Calculated properties

Formula	Space group	System	Functional	Result
CaMg2Rh	Pnma, orthorhombic	neutral Ca vacancy (VCa), supercell of 32 atoms	r²SCAN	average outward breathing displacement of the defect's nearest neighbours -0.055 Å; largest displacement of a host atom 0.205 Å
Ba2ZnBi2	Cmc2_1, orthorhombic	(100) surface plane, thickness t = 9.7 Å	EV93	computed minimum direct band gap 0.558 eV
NbMo3Se6Te2	P3m1, trigonal	neutral Mo vacancy (VMo) (site 2 of 3), supercell of 36 atoms	MS-B86bl	D(E) averaged from about 0.4 eV below to about 0.4 eV above E_F 0.443 states/eV per atom
ScCo2Al	Pm-3m, cubic	-	PBEsol+DMFT	computed energy band gap 0.00 eV
Ti4CrGe3	I4/mcm	(101) surface, 4.4 Å film	HSE06	work function 3.89 eV
Sc2Ni2O7	Fd-3m, cubic	Pt substitutional on Ni (PtNi), 1 out of 8	r²SCAN	substitutional energy 0.84 eV
Mg3Ga	Cmcm	-	vdW-DF3-opt1	computed energy band gap 0.00 eV
Ag2InGaTe4	I-42m, tetragonal	(100) surface plane, thickness t = 15.7 Å	HSE06	γ_surf 0.45 J/m^2